Simulation summary

r2SCAN+rVV10 with independent particles and HSE06's gap predicts that CdCsSb (space group P6_3/mmc) has an IPA optical dielectric constant of 10.20, a difference in optical absorption threshold between polarizations of 1.34 eV, a maximum theoretical power conversion efficiency (PCE) of a solar absorber layer 500 nm thick of 24.4 % and an α at λ = 589 nm of 18.24 per μm.

DFT-r2SCAN gives Hg3SnF6 (space group Pbca) (no spin) a ΔH_f of -1.90 eV atom⁻¹.